First-principles data

Calculations on the complex formed by a Mg atom occupying a Ga lattice site and a Mg atom occupying a Ga lattice site in GaP (gallium phosphide) (charge -1, spin 1/2, about C2v symmetry, nucleus: P with 3 Ga at 2.33 to 2.35 Å and 1 Mg at 2.48 Å, 3.89 Å from the atom with the most spin, mean of 2 alike) with PBEsol on HSE06 geometries (remark: probably depends on the cell's size; the isotropic part lacks core polarization; in a test radical the isotropic part was over 25% off the all-electron value) yield an isotropic ³¹P hyperfine coupling a of 30.8 MHz and an axial ³¹P hyperfine coupling b (A∥ = a + 2b) of 28.0 MHz.